Computed values

According to HISS, chlorine substituting for oxygen in amorphous InGaZnO₄ (O site with Ga, Zn and In neighbors at 1.82, 2.01 and 2.11 Å in the pristine host, Fermi level at the CBM, relative to ½Cl₂ and ½O₂) (remark: a learned potential made the glass; not checked against measurements; one site in one model; the ion has left its site, so it's more like an interstitial near a neutral vacancy) has a formation energy in charge state -1 of 2.83 eV.

At the rev-vdW-DF2 level, adsorbed SiN on Rh(111) (remark: this method missed its lab check) shows a ΔE_form with NH₃, SiH₄ and H₂ gases as the energy reference of -0.61 eV.

According to HISS, an O vacancy in the near-interface region of amorphous HfO₂ on a single WSe₂ layer (within amorphous HfO₂ at 4.2 Å from interface 2, bonded neighbors of site: 3 Hf, EF − EV(monolayer WSe₂) = 0, vs. molecular O₂) (remark: one site in one model; not converged with the cell's size; not checked against measurements) has a defect formation energy in charge state 0 of 6.58 eV.

At the HISS level, a substitutional chlorine impurity (Cl_O) in an amorphous oxide of In and Zn in the atomic ratio 5:1 (in place of an O atom that had three In neighbors at 2.10, 2.11 and 2.15 Å, Fermi level at the bottom of the conduction band, with 1/2 Cl₂ and 1/2 O₂ as references) (remark: a learned potential made the glass; not checked against measurements; one site in one model; may include the glass's own relaxation) shows a formation energy in charge state +1 of 1.38 eV.